We ran r2SCAN+rVV10 on GeS3SeZr in Cmc21 and found that its monolayer thickness between outermost atomic centers is 6.56 Å, its stacking period per layer in the parent crystal is 7.16 Å and its shortest interlayer contact distance d_min is 3.60 Å.

When BO3Sb in Cc is calculated with r2SCAN+rVV10, the monolayer thickness between outermost atomic centers is 1.04 Å, the stacking period per layer in the parent crystal is 3.18 Å and the shortest interlayer contact distance d_min is 2.94 Å.

We ran r2SCAN+rVV10 on BiO3Sb in Pnnm and found that its monolayer thickness between outermost atomic centers is 4.55 Å, its stacking period per layer in the parent crystal is 7.10 Å and its shortest interlayer contact distance d_min is 3.22 Å.

When AgH2PSe2 in C2/m is calculated with r2SCAN+rVV10, the monolayer thickness between outermost atomic centers is 4.65 Å, the stacking period per layer in the parent crystal is 5.92 Å and the shortest interlayer contact distance d_min is 2.43 Å.